- reaction between adsorbed H₂O and one oxygen adatom to yield 2 surface-bound OH species on the Al/Ru-terminated (110) face of RuAl: rev-vdW-DF2 O–H distance in the transition state, breaking bond 1.19 angstrom, dTS(H-O), forming bond 1.27 angstrom, ν‡ (magnitude of the imaginary frequency, fixed slab) 929 cm⁻¹, Bader charge on the adsorbate in the transition state (net) -1.41 e, ZPVE correction to the forward barrier height -0.11 eV
- cleavage of CH₃CH(CH₃)OH* into CH₃CH(CH₃)O* and H* on the (111) face of rhodium predosed with 2.5 Me-amd per square nanometre, 1.57 nm² cell, Me-amd: N,N'-dimethylacetamidinate: rev-vdW-DF2 O–H distance in the transition state, breaking bond 1.53 angstrom, ν‡ (magnitude of the imaginary frequency, fixed slab) 433 cm⁻¹, Bader charge on the adsorbate in the transition state (net) -0.34 e, ZPVE correction to the forward barrier height -0.21 eV
- the reaction H2O* + I* → HI* + OH* on Mo/Si-terminated tetragonal MoSi2(110): rev-vdW-DF2 O–H distance in the transition state, breaking bond 1.68 angstrom, dTS(H-I), forming bond 1.71 angstrom, ν‡ (magnitude of the imaginary frequency, fixed slab) 116 cm⁻¹, Bader charge on the adsorbate in the transition state (net) -0.70 e, ZPVE correction to the forward barrier height -0.13 eV